First-principles data

gaseous VOF3
functional: PBE0-D3(BJ)
R(V-O), central atom-ligand: 1.541 angstrom
R(V-F), central atom-ligand: 1.713 angstrom
q_IAO of the central V: 1.70 e
QTAIM charge on the central V: 2.41 e

gaseous V(O)Me3, name: trimethyloxovanadium
functional: ωB97X-D3(BJ)
distance between V and O: 1.551 angstrom
distance from central V to ligand C: 2.002 angstrom
C–V–C valence angle: 111 °
angle C-V-O: 108 °

gaseous VOBr, name: bromooxovanadium
functional: ωB97X-D3(BJ)
distance between V and O: 1.568 angstrom
distance between V and Br: 2.409 angstrom
angle Br-V-O: 150 °

gaseous VO(NH2), name: amidooxovanadium
functional: ωB97X-D3(BJ)
distance between V and O: 1.585 angstrom
distance between V and N: 1.933 angstrom
angle N-V-O: 139 °

fourth intermediate in the aqueous cleavage of the V-O bond of VO(OH)2-OVO(OH)2 (a cluster model of V2O5) by H2O2 (keeping its O-O bond), 3 further explicit waters, etchant at 1 mol/L, a path on which the metal first binds the new group; at this point: with the bond whole and a new group other than water on the metal
functional: B3LYP-D4/C-PCM
V–O(leaving group) distance: 1.939 angstrom

V2O5 model cluster VO(OH)2-OVO(OH)2 at the third transition state of its vanadium–oxygen bond cleavage by H3PO4 in aqueous medium, 3 further explicit waters, etchant at 1 mol/L, a path on which the metal first binds the new group; at this point: V-O breaks
functional: B3LYP-D4/C-PCM
V–O(leaving group) distance: 2.620 angstrom
imaginary frequency magnitude: 38 cm⁻¹

gaseous V(OH)3⁻, quartet, anion of: trihydroxovanadium
functional: ωB97X-D3(BJ)
distance from central V to ligand O: 1.911 angstrom
O–V–O valence angle: 120 °

gaseous VO(NH2)2⁻, triplet, anion of: diamidooxovanadium
functional: ωB97X-D3(BJ)
distance between V and O: 1.631 angstrom
shortest centre–ligand V–N bond distance: 1.978 angstrom
longest center-to-ligand V–N distance: 1.986 angstrom
N–V–N valence angle: 113 °
smallest ∠(N–V–O): 123 °
maximum bond angle θ(N-V-O): 124 °

gaseous V(O)H3, name: trihydridooxovanadium
functional: ωB97X-D3(BJ)
distance between V and O: 1.532 angstrom
distance from central V to ligand H: 1.625 angstrom
H–V–H valence angle: 115 °
angle H-V-O: 104 °

gaseous VO(NH2)3⁻, doublet, anion of: triamidooxovanadium
functional: ωB97X-D3(BJ)
distance between V and O: 1.608 angstrom
shortest centre–ligand V–N bond distance: 1.932 angstrom
longest center-to-ligand V–N distance: 1.952 angstrom
narrowest N–V–N angle: 95 °
∠(N–V–N)_max: 114 °
smallest ∠(N–V–O): 112 °

gaseous V(O)Me2⁻, triplet, anion of: dimethyloxovanadium
functional: ωB97X-D3(BJ)
distance between V and O: 1.620 angstrom
distance from central V to ligand C: 2.158 angstrom
C–V–C valence angle: 117 °
angle C-V-O: 121 °

gaseous V(OMe)3⁺, doublet, cation of: trimethoxovanadium
functional: ωB97X-D3(BJ)
distance from central V to ligand O: 1.684 angstrom
O–V–O valence angle: 120 °

gaseous VO, name: vanadium monoxide
functional: ωB97X-D3(BJ)
distance between V and O: 1.566 angstrom

gaseous VOCl3
functional: PBE0-D3(BJ)
R(V-O), central atom-ligand: 1.538 angstrom
R(V-Cl), central atom-ligand: 2.127 angstrom
q_IAO of the central V: 1.22 e
QTAIM charge on the central V: 2.04 e

first transition state for V-O bond cleavage by F⁻ in the V2O5 cluster model VO(OH)2-OVO(OH)2 in water, 3 further explicit waters, etchant at 1 mol/L, a path on which the metal first binds the new group; at this point: V-F forms and H transfer
functional: B3LYP-D4/C-PCM
V–O(leaving group) distance: 1.778 angstrom
imaginary frequency magnitude: 178 cm⁻¹
incipient V–F bond length: 2.344 angstrom
bond angle between the attacking and departing groups: 80 °

second intermediate species formed when an aqueous HF2⁻ ion breaks the vanadium–oxygen bond of the V2O5 model compound VO(OH)2-OVO(OH)2, 3 further explicit waters, etchant at 1 mol/L, a path on which the metal first binds the new group; at this point: with the bond whole and a new group other than water on the metal
functional: B3LYP-D4/C-PCM
V–O(leaving group) distance: 1.984 angstrom